First-principles data

Ca4Sc4Ga2O13 (I-42m) was studied in GGA-PBEsol, where its CBM effective mass equals 0.49 m0. Within r²SCAN+D3(BJ), Ag7TaO6 (R3) is found to have a CBM effective mass of 0.48 m0. GaAl2P2Sb (Imm2) was studied in WC, where its CBM effective mass equals 0.15 m0. Na2SnF6 (P-31m) was studied in v2-sregTM, where its CBM effective mass equals 0.62 m0. CuHg2GaTeS3 (P1) was studied in r2SCAN meta-GGA (remark: doubtful: the gap is so narrow that the bands may be inverted), where its CBM effective mass equals 0.06 m0. Within WC, RbSrBi (P4/nmm) is found to have a CBM effective mass of 0.15 m0. Al2PNbO8 (Cmmm) was studied in r2SCAN meta-GGA, where its CBM effective mass equals 1.06 m0. Within r2SCAN meta-GGA, SrPtO3 (Cmcm) is found to have a CBM effective mass of 1.31 m0. Within GGA-PBEsol, RbAgI2O6 (Pm) is found to have a CBM effective mass of 0.43 m0. Within GGA-PBEsol, Mg3Cd2HgSe6 (P3m1) is found to have a CBM effective mass of 0.09 m0. Within r2SCAN meta-GGA, K2Li2ZrTe4 (C222) is found to have a CBM effective mass of 1.06 m0. BaSn3O4 (P-62c) was studied in AK13, where its CBM effective mass equals 0.63 m0. KCdPO4 (I-4) was studied in TASK, where its CBM effective mass equals 0.68 m0. Within DFT-LDA, K2SbBr5 (C2) is found to have a CBM effective mass of 0.52 m0. LiIrTe2 (R-3m) was studied in GGA-PBEsol, where its CBM effective mass equals 0.47 m0. SnSiO4 (P2221) was studied in HSE06 hybrid DFT, where its CBM effective mass equals 0.64 m0. Within TPSS, CdZnSi2As4 (I-4) is found to have a CBM effective mass of 0.08 m0. Within r2SCAN meta-GGA, SrS3 (Pc) (remark: doubtful) is found to have a CBM effective mass of 0.89 m0. ZrPt2S5Se (P3m1) was studied in HSE06+D3(BJ), where its CBM effective mass equals 0.46 m0. Within HISS+SOC, Cu2ZnGeS3Te (Cm) (remark: doubtful) is found to have a CBM effective mass of 0.20 m0. Within PBEsol+D3, CaMgSe2 (P4/mmm) is found to have a CBM effective mass of 0.28 m0. HgIn2SnI4 (C2/m) was studied in HSE06 hybrid DFT, where its CBM effective mass equals 0.32 m0. Within r2SCAN meta-GGA, K2Ca2BiAs (P4mm) is found to have a CBM effective mass of 0.23 m0. Within r²SCAN+SOC, RbCsNa2SeS (Imm2) is found to have a CBM effective mass of 0.28 m0.